1. Nb adatom at a close-packed V(110) step: transition-state theory on RPBE with PBEsol's prefactor (remark: the same calculation in r2SCAN+rVV10 missed its lab check on barriers) rate per path of descending the step by a hop (25 °C) 5.3e-12 s⁻¹, rate per path of descending the step by a hop (100 °C) 3e-07 s⁻¹, rate per path of descending the step by a hop (250 °C) 0.079 s⁻¹, rate per path of descending the step by a hop (400 °C) 80 s⁻¹
2. transition state of the gas-phase ligand exchange Sc(Me-amd)3 + BH3 → ScH(Me-amd)2 + BH2N(C(CH3)(NCH3))(CH3), singlet path, step 2 of 2; Me-amd: N,N'-dimethylacetamidinate: ωB97X-D3(BJ) Sc-N distance (bond that the reaction breaks) 2.34 Å, Sc-N Mayer bond order (bond that the reaction breaks) 0.28, B-H distance (bond that the reaction breaks) 2.93 Å, B-H Mayer bond order (bond that the reaction breaks) 0.05, Sc-H distance (bond that the reaction forms) 1.88 Å, Sc-H Mayer bond order (bond that the reaction forms) 0.93
3. P21/c Hf0.5Zr0.5O2 with N substituting on 3.12% of anion sites, charge-balanced by O vacancies at 1.56% site concentration, epitaxial constraint: polar phase (111), biaxial strain -2%, orientation of lowest energy for this phase, 1 SQS, Hf16Zr16O61N2: r²SCAN+rVV10 (remark: the monoclinic phase is strongly distorted) mean Bader charge of Hf 2.71 e, mean Bader charge of Zr 2.67 e, mean Bader charge of O -1.35 e, mean Bader charge of N -1.75 e
4. the reaction cyclo[C(O)CHCH2CHCHCHCHCH]* → cyclo[CCHCH2CHCHCHCHCH]* + O* on Rh(100): optB88-vdW//rev-vdW-DF2 (remark: the same calculation in rev-vdW-DF2 missed its lab check) activation barrier from the adsorbed reactant 1.39 eV
5. a free-standing (-111) film of 6 cation layers cut from monoclinic (P21/c) HfO2, bare, doped with 2 Nd for Hf and 1 O vacancy per 44 Å² cell, dopants in the second cation layer: r²SCAN on r²SCAN+rVV10 geometries (remark: not checked against measurements; includes a move of the O vacancy to the surface) solution energy (taking up hexagonal Nd2O3 and giving off monoclinic HfO2) 0.564 eV per Nd, change on doping in the vacuum-level step (face near the dopants minus far face) -0.10 eV
6. interstitial Ag impurity in hydrogenated silicon carbonitride dielectric (amorphous SiCN:H, [H] = 21 at.%), in charge state -1, E_F = (E_VBM + E_CBM)/2, averaged over the most favourable site per cell: PBEsol on r²SCAN geometries (remark: not checked against measurements; the glass is a bond-switching model; the guest binds to a flaw of the glass in some cells; the glass settled further in some cells) solution energy (against bulk Ag) 1.38 eV, solution energy (against a free Ag atom) -1.71 eV
7. (2×1)-reconstructed Si(100) surface with each dimer atom capped by a single H, band of the rock of CH3 bonded to C (mixed with the Hf-N stretch of N bonded to two C and Hf; rock of CH2 bonded to C and N; the lower in wavenumber of 2 such; one mode per cell) at the reacting site after the step Si-H* + Hf(NEt2)4 → Si-Hf(NEt2)3* + HNEt2, lateral cell size 1.2 nm²: r²SCAN+rVV10 (remark: the product may have lower forms) harmonic wavenumber 596 cm-1, harmonic wavenumber with D in place of H 508 cm-1
8. acid hydrolysis of the Si–N bond in the silicon nitride cluster model Si(NH2)3-NH2 by H3O⁺ in aqueous solution, 2 additional explicit H₂O, etchant at 1 mol L⁻¹, associative reaction path: r²SCAN-D4/SMD//B3LYP-D4 (remark: this method missed its lab check; ωB97M-V's Si-N barriers are far below those from measured etch rates) Gibbs energy barrier at 25 °C (largest rise from the reactants or any minimum reached first) 37.9 kJ/mol, log10 of the Eyring rate per bond in s⁻¹ (25 °C, 1 mol/L of etchant) 6.2
9. substitutional F at the O site in amorphous InGaZnO4, fourfold O site in the pristine host, with Ga at 1.89 Å, Zn at 2.07 and 2.15 Å, and In at 2.13 Å: HSE06 (relaxed in HSE06) (remark: a learned potential made the glass; not checked against measurements; one site in one model) Fermi level, counted upwards from the conduction band minimum, at which the ion takes two electrons and parts into a neutral O vacancy and a distant ion (charge +1) 0.65 eV
10. Al4Sb3As in P-43m, No. 215, point defect Sn_As, chemically ordered alloy: r²SCAN+rVV10 Bader charge of the Sn atom (defect charge 0) -1.61 e, Bader charge of the Sn atom (defect charge -1) -1.89 e
11. aqueous cleavage of the Si-C bond of SiF3-CH2F (a cluster model of a low-k film, as made or after a plasma) by F⁻, 3 additional explicit H₂O, etchant at 1 mol L⁻¹, associative reaction path: ωB97M-V/SMD//B3LYP-D4 (remark: this method missed its lab check) gas-phase electronic part of the Gibbs energy barrier at 25 °C 157.9 kJ/mol, continuum solvation part of the Gibbs energy barrier at 25 °C -33.8 kJ/mol, zero-point part of the Gibbs energy barrier at 25 °C -9.3 kJ/mol, thermal enthalpy part of the Gibbs energy barrier at 25 °C -4.1 kJ/mol, entropic (-TΔS) part of the Gibbs energy barrier at 25 °C 8.9 kJ/mol
12. indium gallium oxide (amorphous, 2 In per 1 Ga), O atom (bonded to 2 In and 1 Ga; 3.64 Å from the defect) at interstitial H (charge -1; as H on metal; nearest metals In at 1.8 Å, Ga at 2.5 Å, Ga at 2.8 Å, Ga at 2.9 Å and Ga at 3.0 Å): LAK on r²SCAN geometries (remark: such values missed their lab check; a learned potential made the glass; usually not the lowest form at this charge; includes a lasting rearrangement of the glass) quadrupole coupling C_Q of ¹⁷O 4.80 MHz
13. (Be, Ge)-codoped w-GaN with Be on 4.17% and Ge on 4.17% of cation sites, fully relaxed, single Ga44Be2Ge2N48 SQS: HSE06 on r²SCAN+rVV10 geometries (remark: this method missed its lab check) calculated band gap (counting any defect levels) 3.23 eV
14. Au_i in amorphous Ti35Al15N50, starting positions at the largest voids, after relaxation, mean over sites: PBEsol on r²SCAN geometries (remark: not checked against measurements; a learned potential made the glass; the glass settled further at some sites) solution energy (against bulk Au) 0.76 eV
15. Pca2₁ HfO2 with Al on 6.25% and Ta on 6.25% of the cation sites, epitaxial constraint: polar phase (001), biaxial strain -2%, orientation of lowest energy for this phase, 1 SQS, Hf28Al2Ta2O64: r²SCAN+rVV10 volume per cation site 32.81 Å³, mean in-plane stress (positive if tensile) 0.7 GPa
16. CH3NH2* → CH3* + NH2* on aluminum-terminated D0₂₃-phase ZrAl3(110): r²SCAN+rVV10//rev-vdW-DF2 (remark: the same calculation in rev-vdW-DF2 missed its lab check) activation barrier from the adsorbed reactant 1.72 eV, energy of the transition state relative to the gas-phase reactant 0.46 eV
17. Co (cobalt metal) in Fm-3m, No. 225, freestanding 3 nm (111) film, 15-layer slab at 300 K, current in the [10-1] direction, from site projections within atomic spheres: GGA-PBEsol share of the ballistic conductance (layer 7 from the top) 7.2 %, share of the ballistic conductance (layer 8 from the top) 6.6 %
18. initially clean Cu(110) with 1.4 Br atoms added per nm², recoil ejection of Br from the surface, 0.72 nm² slab at 0 K, outermost Br launched along the outward normal, 2 bonds to substrate Cu: r²SCAN molecular dynamics (remark: this method missed its lab check on differences between elements' cohesive energies; the fragment may still share charge with the slab where its flight was stopped; from the kinematics of one elastic head-on hit from behind, so not a sputtering threshold) minimum He ion energy to give the threshold recoil 20.5 eV, minimum Ne ion energy to give the threshold recoil 5.78 eV, minimum Ar ion energy to give the threshold recoil 4.19 eV, minimum Kr ion energy to give the threshold recoil 3.72 eV, minimum Xe ion energy to give the threshold recoil 3.96 eV, minimum electron energy to give the threshold recoil 121 keV
19. polar o-Hf0.5Zr0.5O2 co-doped with cation-site Y (3.12%) and anion-site H (1.56%), zero external stress, single Zr16Hf15YO63H SQS cell, concerted ferroelectric switching by O migration across the cation layers via Pbcm: r²SCAN+rVV10 mean travel of the anions relative to the cations 0.702 Å, effective charge of an anion over its travel -1.99 e
20. wurtzite aluminium nitride, Zn_Al–Zn_Al complex, charge -1, spin 1/2, about Cs symmetry, nucleus: N with 2 Al at 1.86 Å and 2 Zn at 2.03 to 2.10 Å, with the most spin: DD-PBE0 on HSE06 geometries isotropic ¹⁴N hyperfine coupling a 15.1 MHz, axial ¹⁴N hyperfine coupling b (A∥ = a + 2b) 28.1 MHz, quadrupole coupling eQVzz/h of ¹⁴N 5.30 MHz, net spin on the atom (in its Voronoi cell) 0.584 electrons
21. amorphous In-Zn oxide (In:Zn = 2:1), O atom (bonded to 3 In; 3.00 Å from the defect) (the lower in coupling of 2 such) at an O vacancy (charge +2; the missing O was bonded to 3 In and 1 Zn; nearest metals Zn at 2.0 Å, In at 2.4 Å, In at 2.5 Å, In at 2.6 Å and In at 3.3 Å): r²SCAN (remark: such values missed their lab check; a learned potential made the glass) quadrupole coupling C_Q of ¹⁷O -4.18 MHz, field-gradient asymmetry η 0.38
22. Ge–O bond breaking by HCl(aq) in the oxide of SiGe modeled as a Ge(OH)F2-OSiH3 cluster, associative reaction path, 1 M etchant as a preformed complex, 3 added explicit waters: ωB97M-V/C-PCM//B3LYP-D4 (remark: this method missed its lab check; the change with temperature is unreliable; another path, with a much lower barrier, may be taken instead) log10 of the Eyring rate per bond in s⁻¹ (80 °C, 1 mol/L of preassociated etchant) 7.0
23. Al(CH3)Cl* → AlCl* + CH3* on Al-terminated Ni2Al3(10-11): rev-vdW-DF2 (remark: this method missed its lab check; the barrier may be too low, as DFT didn't follow the whole path) activation barrier from the adsorbed reactant 0.42 eV
24. fluorinated m-ZrO2(-111), F areal density 18.0 × 10¹⁴ cm⁻², reaction ZrBr* + F* + SiBr4(g) → ZrBr2* + SiFBr3(g) at a top Zr atom (originally bonded to 6 F; already out on the surface, 6.4 Å from its lattice site), rebuilt surface geometry, in-plane cell area 1.33 nm²: rev-vdW-DF2//r²SCAN+rVV10 (remark: not checked against measurements; the surface has many rebuilt forms, and lower ones may exist; the surface is metastable, as it has a lower form) reaction energy of the ligand's uptake -0.21 eV